r2SCAN predicts that CaSnS2 (P4/mmm) has a bulk elastic modulus of 60 GPa.

r2SCAN gives BaCaNiSbO6 (F-43m, no. 216) an atomic volume of 12.2 Å³/atom.